r²SCAN gives Y4SnN3 (P63/mmc) (remark: without scattering by electrons; metallic, and in good metals electrons carry most of the heat; the lattice part leaves out scattering by electrons, so may be too high) a r2SCAN-BTE κ_l ∥ a at room temperature of 9.51 W/mK, a r2SCAN lattice thermal conductivity κ_L in the b direction at room temperature from the phonon Boltzmann equation of 9.51 W/mK, a lattice thermal conductivity along [001] at room temperature obtained by solving the BTE with r2SCAN force constants of 5.11 W/mK, a lattice contribution to the thermal conductivity at room temperature (directional average, single isotope per element, r2SCAN + BTE) of 8.13 W/mK and a κ_L along the highest-κ direction at room temperature (r2SCAN, BTE) of 9.51 W/mK.